First-principles data

| formula | space group | case | method | remark | result |
|---|---|---|---|---|---|
| Bi interstitial in hydrogenated amorphous silicon nitride (a-SiN:H, 20 at.% H) | - | charge +1 e, most stable site in each amorphous cell, cell-averaged | r2SCAN | the glass is a bond-switching model; the guest binds to a flaw of the glass in some cells | Bader charge of Bi 0.85 e; net magnetic moment (spin) 0.0 μB |
| Bi_Cu in a-Cu50Ta50 | - | avg. over sites | r2SCAN | a learned potential made the glass | Bader charge of Bi -0.49 e; volume assigned to bismuth by Bader partitioning of the charge density 21.9 Å3; magnetic moment of the bismuth atom, m(Bi) 0 μB; distance between Bi and the closest atom 2.58 Å |
| TaN | P-6m2 | vacancy-mediated bismuth diffusion, substitutional on the N site, paired with V_N | r2SCAN | a structure wasn't relaxed in its final electronic state | net atomic charge of Bi from Bader analysis, lowest-energy state -0.78 e; magnetic moment of the bismuth atom in the minimum-energy configuration 0 μB; relaxation volume in the lowest-energy state 24.7 Å3; closest Bi-Ta contact in the lowest-energy structure 2.47 Å; closest Bi-N contact in the lowest-energy structure 3.00 Å |
| W2C | P-31m | Bi on W's site | r2SCAN | - | Bader charge on Bi 0.56 e; Bi site moment, m(Bi) 0 μB; Ω_rel 11.0 Å3; shortest bismuth-carbon distance 2.33 Å; shortest bismuth-tungsten distance 2.89 Å |